## TaNb2VN4 [#156], (11-20) slab, 4.3 Å thin film
DFT (PBEsol) results
remark: doubtful: the cells may be in different spin or electronic states, so their differences needn't come from the stated change
DOS within ~0.2 eV of E_F: 0.787 states/eV per atom

## NiO [I4/mmm]
r²SCAN+rVV10 results
net magnetic moment μ: 1.00 μB per atom

## Ta5VCrGa [#25]
r2SCAN meta-GGA results
remark: doubtful
mean Ta–neighbor distance (14 nearest neighbors): 2.962 angstrom

## VFe2Pt2 [#12]
SevenNet-l3i5 (machine-learned potential) results
remark: doubtful: it relaxed to a cell whose proportions differ from the given one's by over 8%
bulk modulus B_0: 212 GPa

## In4AlP4Sb [#44], point defect Li_i^{×}, 30-atom cell, μ_i = μ_i(pure element)
TM results
remark: doubtful: it includes the strain energy of another functional's geometry
E_form: 0.05 eV

## Ca3Mg4Ge4 [#12], point defect V_Mg^{×}, 33-atom cell, μ_i = μ_i(pure element)
PET-OMAD-S (machine-learned potential) results
E_form: 1.05 eV

## Ag2In [#141]
PET-OMat-S (machine-learned potential) results
formation energy per atom: -0.03 eV atom⁻¹

## Zr5AlSb3 [#193], point defect Si_Al, site fraction 1/4
DFT (PBEsol) results
substitution energy: -1.09 eV

## Sc6Ru5Co [#71], (001) slab, 20.0 Å thin film
r2SCAN meta-GGA results
work function φ: 4.14 eV

## CaMg2Rh [#62], (010) slab, 3.9 Å thin film
r2SCAN meta-GGA results
DOS within ~0.2 eV of E_F: 0.453 states/eV per atom

## Y5InTe4 [#87], (001) slab, 9.1 Å thin film
HSE06 hybrid DFT results
remark: doubtful: it includes the strain energy of another functional's geometry
E_surf: 0.51 J m⁻²

## Al2Mo3W2 [#166]
EAM (force field) results
bulk modulus B_0: 188 GPa